Calculated properties

At the PET-MAD-S 1.6 (machine-learned potential) level, ZnSn5Se6 [R3, no. 146] shows a min. optical phonon freq. at Γ (imag. as negative) of -58.16 cm^-1.

According to DFT-r2SCAN, copper sulphate (CuSO4) [F-43m, no. 216] has a theoretical bandgap of 0.0 eV.

At the DFT-PBE level, B2 CoFe [Pm-3m] (+2.4% uniaxial strain along [001], other dimensions held) (remark: doubtful) shows a N(E) within ~0.2 eV of EF of 0.667 states/eV per atom and a strain-induced change in total energy of 5.198 meV/atom.

At the PBE+U level, CoEuC4 [Pbam, no. 55] shows a heat of formation of 0.7 eV/atom.